First-principles data

HSEsol gives 15R-ZnS (R3m, rhombohedral) (biaxially strained by +4.5% in the (0001) plane) (remark: doubtful: a label or description may not fit the structure that was computed) a theoretical direct band gap of 2.858 eV. In the lab, unstrained ZnS (cubic, F-43m) shows a band gap of 3.68 eV (298 K).

PBEsol predicts that chalcopyrite-type CuPN2 (-2.4% strain applied along the [001] axis) (remark: without LO-TO splitting) has a maximum zone-center phonon frequency (no LO-TO splitting) of 991 cm-1.

r²SCAN predicts that KLi2SeCl (I4mm, tetragonal) has a mean atomic volume of 23 Å^3/atom.

HSEsol+SOC gives ordered LaPtSb0.25P0.75 (Imm2, orthorhombic) (keeping the La4Pt4SbAs3 lattice) a theoretical band gap of 0.0 eV.

r²SCAN gives Sc2ZnSnO6 (R3, rhombohedral) a ΔEf of -2.8 eV/atom.

r2SCAN+SOC gives La4Cu3Zn (P4/mmm, tetragonal) (under an applied pressure of 8 GPa) a mean atomic volume of 22 Å^3/atom.

optB88-vdW predicts that BaRaPb2F8 (P4/mmm, tetragonal) (remark: doubtful: it includes the strain energy of another functional's geometry) has an energy of mixing ΔE_mix (reference states: BaRa3F8 and BaPb3F8, both in space group Pm-3m) of 10.77 meV atom⁻¹.

SOGGA11 predicts that BaSr5Si2O10 (Fmm2) has a theoretical direct band gap of 4.414 eV.

MACE-MPA-0 (machine-learned potential) gives Hf4O (Pm-3m, cubic) a longitudinal wave velocity of the polycrystalline aggregate of 3.985 km/s, a polycrystalline transverse sound velocity of 2.009 km/s and a ΘD (elastic) of 256.1 K.

GW (G₀W₀@HSE06) predicts that KAg2YCl6 (R-3, rhombohedral) has a theoretical band gap of 5.9 eV.

B1WC predicts that Sr2TeI2 (P-3m1, trigonal) (biaxially strained by -1% in the (0001) plane) has a theoretical direct band gap of 4.087 eV.

CHGNet 0.3.0 (machine-learned potential) gives Al4CO4 (Cmc21) (+2.25% uniaxial strain along [001], other dimensions held) an E(ε) − E(0) of 3.211 meV atom⁻¹ and an axial stress under uniaxial loading (tensile positive) of 3.484 GPa.

optB88-vdW predicts that Ag2TeI6 (P-31m) (remark: doubtful) has a mh* (harmonic average over directions) of 0.728 m_e.

optB86b-vdW predicts that Co2Al3RuCu2 (I4mm, tetragonal) (remark: doubtful: it includes the strain energy of another functional's geometry) has a ΔEf of -0.2 eV/atom.

r2SCAN-L gives Al5N2As3 (I-4m2, tetragonal) a mh* (harmonic average over directions) of 0.449 m_e.

PBEsol+DMFT predicts that NbTaAl (Imma, orthorhombic) has a highest long-lived on-site d-electron moment in the paramagnetic (PM) phase of 0.106 Bohr magnetons, a largest instantaneous d-shell magnetic moment of 1.758 Bohr magnetons and a ratio of the quasiparticle effective mass to the band mass of 1.082.

r²SCAN gives Ga4GeP2Se (I-42m, tetragonal) a calculated density of 4.669 g/cm³, a ⟨dNN⟩ of 2.405 angstrom, a length of lattice vector a of 5.577 angstrom, a c-axis lattice parameter of 11.26 angstrom and an average nearest-neighbor distance at the 4-coordinate P site of 2.385 angstrom.

BEEF-vdW gives In3B2As5 (Imm2, orthorhombic) a mean atomic volume of 23 Å^3/atom.

HSE06 gives NaYIn2Cl6 (R3, rhombohedral) a theoretical band gap of 4.7 eV.

HSE06 gives GaAl2BP4 (P3m1, trigonal) a length of lattice vector a of 3.693 angstrom, a c-axis lattice parameter of 12.36 angstrom, a calculated density of 2.940 g/cm³ and a ⟨dNN⟩ of 2.217 angstrom.

HSE06 gives Ir2PdCd3 (Cmmm, orthorhombic) a lowest q = 0 optical phonon frequency ν_opt (minus sign if imaginary) of 12.90 cm-1.

r2SCAN+SOC predicts that ScVB4 (P6/mmm, hexagonal) has a ΔEf of -0.9 eV/atom.

HSE06 predicts that MoNb6In (Pm-3, cubic) has a theoretical band gap of 0.0 eV.

LDA gives ZnGa2SeSTe2 (P1, triclinic) (biaxially strained by -1% in the (100) plane) an E(ε) − E(0) of 1.285 meV atom⁻¹ and a mean in-plane stress (negative in compression) of -0.829 GPa.

r²SCAN predicts that BaBeGeO4 (Cm) has a calculated density of 4.649 g/cm³, a ⟨dNN⟩ of 1.785 angstrom, a length of lattice vector a of 8.914 angstrom, a b lattice parameter of 5.396 angstrom, a c-axis lattice parameter of 5.078 angstrom and a β angle of the conventional unit cell of 124.1 deg.

CHGNet 0.3.0 (machine-learned potential) gives B27 TiSi (+1.12% shear deformation between [100] and [010]) an E(ε) − E(0) of 0.297 meV atom⁻¹ and a shear component of the stress tensor of 0.652 GPa.

r²SCAN gives W10CuAg (Immm) a calculated density of 17.58 g/cm³, a ⟨dNN⟩ of 2.683 angstrom, a length of lattice vector a of 4.524 angstrom, a b lattice parameter of 9.081 angstrom, a c-axis lattice parameter of 9.243 angstrom and a mean bond length at the Ag site for 14-fold coordination of 2.951 angstrom.

MACE-MPA-0 (machine-learned potential) predicts that Cd2GaBiO6 (R3, rhombohedral) (keeping the Cd2AlBiO6 lattice) has a lowest q = 0 optical phonon frequency ν_opt (minus sign if imaginary) of 92.40 cm-1.

r²SCAN gives tetragonal LaVO4 (I41/amd) (at 1.5 GPa) a ΔV/V of -1.278 %.

PBEsol gives ZrTiCSe (P-6m2, hexagonal) a bulk modulus B of 169 GPa.

AM05 gives Zn2GaBiO6 (R3, rhombohedral) a mean atomic volume of 11 Å^3/atom.

SG4 gives GeSe2 (Pbcn) (remark: doubtful: it relaxed to a cell whose proportions differ from the given one's by over 8%) a mean atomic volume of 21 Å^3/atom.